compound & space group & method & result \\
\hline
tetragonal ScZrMoO$_{6}$ & P4$_{2}$nm & r2SCAN+U & band gap pressure coefficient -6.1 meV/GPa; computed dE_g/d ln V 1.28 eV; computed logarithmic volume derivative of the minimum direct bandgap 1.28 eV; d ln M/d ln V 0.44; bulk modulus 210 GPa \\
CaSnN2 & R-3m & r²SCAN & band gap pressure coefficient 55.4 meV/GPa; computed dE_g/d ln V -8.76 eV; computed logarithmic volume derivative of the minimum direct bandgap -8.76 eV; bulk modulus 158 GPa \\
Li8PtO6 & R-3 & r²SCAN & band gap pressure coefficient 24.8 meV/GPa; computed dE_g/d ln V -2.67 eV; computed logarithmic volume derivative of the minimum direct bandgap -2.67 eV; bulk modulus 108 GPa \\
Bi2OS2 & Ibam & r2SCAN+rVV10 & band gap pressure coefficient -99.5 meV/GPa; computed dE_g/d ln V 4.99 eV; computed logarithmic volume derivative of the minimum direct bandgap 0.21 eV; bulk modulus 50.1 GPa \\